{"compound": "interstitial C near the interface of nitrided SiO2 on the polar faces of 4H-SiC", "system": "0.6 Å into the amorphous SiO2 from interface 2, the C face, (000-1), of 4H-SiC against nitrided SiO2, bonded to 1 C + 3 Si at charge +2, bonded to 1 C + 2 Si at charge -4", "method": "HISS", "remark": "one site in one model; one charge is only metastable; includes a wider rearrangement of the stack; its rebonding leaves an atom further out short of a bond; the defect moves or rebonds away from this site; the same calculation in HSE06 missed its lab check", "ε(-1/-2) − E_VBM, 4H-SiC [eV]": 4.16}